Computed values

crystal, symmetry, system, theory, remark, result
Ti3MoSi2C6, C2, +2% biaxial strain in the (001) plane, PBEsol, -, "density of states within about 0.4 eV of the Fermi level 0.464 states/eV per atom; energy relative to the unstrained cell 5.753 meV/atom; mean in-plane stress, positive in tension 3.740 GPa"
Ag9InGaBi, P3m1, -, PW91, -, density of states within about 0.4 eV of the Fermi level 0.333 states/eV per atom
Hf2Zr3NbN6, P3m1, -, WC, -, density of states within about 0.4 eV of the Fermi level 0.294 states/eV per atom
Ba2CuCrF8, Fmmm, +1.5% (100) biaxial strain, PBE, doubtful, density of states within about 0.4 eV of the Fermi level 0.388 states/eV per atom; spin polarisation near the Fermi level 43.12 %
RuVO4, P-421m, -, r2SCAN, -, density of states within about 0.4 eV of the Fermi level 0.433 states/eV per atom
Co3Ni5Ge2Si2, P3m1, cell parameters taken from Pt3Ni5Ge2Si2, PBE, -, density of states within about 0.4 eV of the Fermi level 0.819 states/eV per atom
In3Li5O4, C2/m, -, r2SCAN, -, density of states within about 0.4 eV of the Fermi level 0.162 states/eV per atom
La5Pb3Br, P63/mcm, cell parameters taken from La5Pb3Cl, PBEsol, -, density of states within about 0.4 eV of the Fermi level 0.871 states/eV per atom
HfTi3Si8, Amm2, -, LDA, -, density of states within about 0.4 eV of the Fermi level 0.280 states/eV per atom
TaWSSe3, Pm, -, PBE, -, density of states within about 0.4 eV of the Fermi level 0.326 states/eV per atom
GeCTe4, C2, pressure: 3 GPa, WC, -, density of states within about 0.4 eV of the Fermi level 0.383 states/eV per atom
HfTaC2, Pm, +1.5% shear deformation between [001] and [010], PBE, -, density of states within about 0.4 eV of the Fermi level 0.254 states/eV per atom; energy relative to the unstrained cell 1.944 meV/atom; shear stress 3.483 GPa